First-principles data

With r2SCAN+rVV10, we obtain for the band of the bend of CH bonded to two C and Hf (mixed with the C-C stretch of CH bonded to two C and Hf; the highest in wavenumber of 6 such; 2 modes per cell) at the reacting site after the step Si-H* + HfCp(NMe2)3 → Si-Hf(C5H5)(NMe2)2* + HNMe2 on Si(100)-(2×1):H with one H bonded to each Si of every dimer (1.2 nm² surface cell) (remark: the product may have lower forms) a share of the named motion in the band of 46 %. Calculations on the band of the rock of CH3 bonded to N (mixed with the rock of CH3 bonded to C; the 3rd highest in wavenumber of 3 such; 3 modes per cell) at the reacting site after the step Hf(NEtMe)4 → Hf(NEtMe)3* + NEtMe* on bare beta-Si3N4 (0001) (1.5 nm² surface cell) with r2SCAN+rVV10 (remark: the product may have lower forms) yield a share of the named motion in the band of 34 %. With r2SCAN+rVV10, we obtain for the band of the bend of CH bonded to two C and Ru (mixed with the C-C stretch of CH bonded to two C and Ru; wag of CH2 bonded to two C; the 2nd highest in wavenumber of 5 such; one mode per cell) at the reacting site after the step O-H* + Ru(EtCp)(dmpd) → O-Ru(EtCp)* + Hdmpd (dmpd = 2,4-dimethylpentadienyl) on (101)-oriented alpha-cristobalite SiO2 with 4.9 Q3 Si-OH surface sites per nm² (1.6 nm² surface cell) (remark: the product may have lower forms) a share of the named motion in the band of 28 %.